Simulation summary

cubic antiperovskite AuCa3N, uniaxial [001] strain of +2.4%, laterally clamped
functional: HSE06
lowest optical phonon at the zone centre (negative if imaginary): 62.80 cm⁻¹

BaPbS2 (Pm), lattice parameters set to BaSnS2 values
functional: r2SCAN
lowest optical phonon at the zone centre (negative if imaginary): 52.34 cm⁻¹

IrPtNiSi3 (R3m), on the lattice of CoPtNiSi3
functional: PBEsol
lowest optical phonon at the zone centre (negative if imaginary): 86.32 cm⁻¹

B2 TiRu (Pm-3m), +6.75% shear strain between [001] and [110]
functional: r2SCAN
lowest optical phonon at the zone centre (negative if imaginary): 211.2 cm⁻¹

NaLi2P (R3m)
functional: PET-OMat-S (machine-learned potential)
lowest optical phonon at the zone centre (negative if imaginary): 108.6 cm⁻¹
mean lattice thermal conductivity at 300 K: 2.386 W/(m K)
lattice thermal conductivity across the c axis at 300 K: 2.745 W/(m K)
lattice thermal conductivity along the c axis at 300 K: 1.667 W/(m K)
mean lattice thermal conductivity at 300 K with a single isotope of each element: 2.413 W/(m K)

Ba4Zn (I4/m)
functional: HSE06
lowest optical phonon at the zone centre (negative if imaginary): 41.25 cm⁻¹

AlO6Sr2V (Fm-3m)
functional: PET-MAD-S 1.6 (machine-learned potential)
lowest optical phonon at the zone centre (negative if imaginary): 145.7 cm⁻¹
mean lattice thermal conductivity at 300 K: 8.921 W/(m K)
mean lattice thermal conductivity at 300 K with a single isotope of each element: 8.942 W/(m K)

HgMgSe4Zn2 (P-4m2)
functional: WC
lowest optical phonon at the zone centre (negative if imaginary): 26.25 cm⁻¹

Er3InN (Pm-3m)
functional: MACE-MPA-0 (machine-learned potential)
lowest optical phonon at the zone centre (negative if imaginary): 87.63 cm⁻¹

Co2Ta3W (Fmm2)
functional: r2SCAN
lowest optical phonon at the zone centre (negative if imaginary): 89.60 cm⁻¹

Ge4MnS2Se3 (R3m)
functional: PBEsol
remark: not the ground state
lowest optical phonon at the zone centre (negative if imaginary): 40.95 cm⁻¹

AuBiLaNa (F-43m)
functional: PBEsol
lowest optical phonon at the zone centre (negative if imaginary): 47.82 cm⁻¹

Hf2CrIn (P4/mmm), +1.6% uniaxial strain along [100]
functional: HSE06
lowest optical phonon at the zone centre (negative if imaginary): 77.40 cm⁻¹

CuPbRhTi (F-43m)
functional: LDA
lowest optical phonon at the zone centre (negative if imaginary): 102.3 cm⁻¹

L12 Pt3Pb (Pm-3m)
functional: PET-MAD-S 1.6 (machine-learned potential)
lowest optical phonon at the zone centre (negative if imaginary): 76.03 cm⁻¹

Si7Sn (Cm), under biaxial strain of +0.8% in the (001) plane
functional: PBEsol
lowest optical phonon at the zone centre (negative if imaginary): 66.37 cm⁻¹

BrH2I3Tl2 (Fmm2), under biaxial strain of -0.5% in the (001) plane
functional: PBEsol
lowest optical phonon at the zone centre (negative if imaginary): 19.78 cm⁻¹

HgZnCdSe3 (Cc)
functional: PET-OMat-S (machine-learned potential)
lowest optical phonon at the zone centre (negative if imaginary): 27.87 cm⁻¹

Sb2Al3P5 (I-4m2), at 3 GPa
functional: PBEsol
lowest optical phonon at the zone centre (negative if imaginary): -46.16 cm⁻¹

MgSe2Zn (R3m)
functional: PBEsol
lowest optical phonon at the zone centre (negative if imaginary): 50.29 cm⁻¹
mean electronic relative permittivity: 6.013
long-wavelength refractive index (mean over directions): 2.452

BaCuPF (P4/nmm), on the lattice of BaMnPF
functional: r2SCAN
lowest optical phonon at the zone centre (negative if imaginary): 62.27 cm⁻¹

Cd2MgSe3 (P-3m1)
functional: r2SCAN
lowest optical phonon at the zone centre (negative if imaginary): 51.91 cm⁻¹
mean lattice thermal conductivity at 300 K: 1.470 W/(m K)
lattice thermal conductivity across the c axis at 300 K: 1.472 W/(m K)
lattice thermal conductivity along the c axis at 300 K: 1.466 W/(m K)
mean lattice thermal conductivity at 300 K with a single isotope of each element: 1.476 W/(m K)

AgHfZr (P4/nmm)
functional: PET-OMAD-S (machine-learned potential)
lowest optical phonon at the zone centre (negative if imaginary): 58.29 cm⁻¹

Cd2RuTi3 (P4/mmm)
functional: PBEsol
lowest optical phonon at the zone centre (negative if imaginary): 78.96 cm⁻¹

cubic perovskite BaMoO3 (Pm-3m), +2.4% biaxial strain in the (001) plane
functional: r2SCAN
lowest optical phonon at the zone centre (negative if imaginary): 132.9 cm⁻¹

AlAsSiSe (P3m1)
functional: HSE06+D3
lowest optical phonon at the zone centre (negative if imaginary): 69.15 cm⁻¹

Ca2Pb3O8 (C2/m), at 10 GPa
functional: r2SCAN
lowest optical phonon at the zone centre (negative if imaginary): 68.50 cm⁻¹
mean electronic relative permittivity: 4.174
long-wavelength refractive index (mean over directions): 2.043

Al3Rh (Pm-3m)
functional: PET-OMat-S (machine-learned potential)
lowest optical phonon at the zone centre (negative if imaginary): 123.7 cm⁻¹

PtV5 (C2/m), lattice parameters set to Ta5Pt values
functional: PBEsol
lowest optical phonon at the zone centre (negative if imaginary): 68.84 cm⁻¹

CuTi3 (Pm-3n), lattice parameters set to Ti3Au values
functional: N12
lowest optical phonon at the zone centre (negative if imaginary): 125.8 cm⁻¹

As2Cu3Y (P-3m1)
functional: r2SCAN
lowest optical phonon at the zone centre (negative if imaginary): 76.60 cm⁻¹

AsF6O2P (P-1)
functional: rVV10
lowest optical phonon at the zone centre (negative if imaginary): 39.57 cm⁻¹